First-principles data

| Crystal | Symmetry | Method | Average Ag-site bond length (first coordination sphere) [Å] |
|---|---|---|---|
| Bi2InAg2 | P21/m, No. 11 | PBEsol | 2.977 |
| ordered RbNaAgSb0.5P0.5 | Pm, No. 6 | PBEsol | 2.420 |